When trigonal Te4AsP3I4 (P3m1, No. 156) is calculated with rVV10, the formation energy is -0.17 eV/atom.
We ran r²SCAN+D3(BJ) on monoclinic Ti3Se2S4 (C2/m, No. 12) (at 2 GPa) (remark: without LO-TO splitting) and found that its highest zone-center phonon frequency is 378 cm-1.
When tetragonal BaSc2O2 (I4/mmm, No. 139) is calculated with r2SCAN, the density of states within about 0.2 eV of the Fermi level is 0.369 states/eV per atom, the Drude plasma energy (mean over directions) is 1.863 eV, the Drude plasma energy (in the basal plane) is 1.927 eV, the Drude plasma energy (along c) is 1.725 eV, the resistivity times mean free path, ρλ (mean over directions) is 46.51 10⁻¹⁶ Ω m² and the resistivity times mean free path, ρλ (in the basal plane) is 42.35 10⁻¹⁶ Ω m².
When SrIBr (Pnma) is calculated with PBEsol, the highest zone-centre vibration of the computed cell is 135.2 cm⁻¹.
We ran PBEsol on rhombohedral LaPdAuAg (R3m, No. 160) and found that its density of states within about 0.2 eV of the Fermi level is 0.425 states/eV per atom, its mean Fermi velocity is 5.273 10⁵ m/s, its shear modulus (Hill average) is 24.29 GPa, its Young's modulus (Hill average) is 66.70 GPa, its elastic constant C11 is 139.0 GPa and its elastic constant C12 is 85.58 GPa.
When tetragonal La3Ge (I4/mmm, No. 139) is calculated with PBEsol, the lowest optical phonon at the zone centre (negative if imaginary) is 47.21 cm⁻¹.
We ran evGW@r²SCAN on monoclinic GaBiTe2 (C2/m, No. 12) and found that its calculated band gap is 0.31 eV.
When Be2Hg2Zn3Te7 (R3m) is calculated with HSE06, the volume is 28.8 Å³/atom.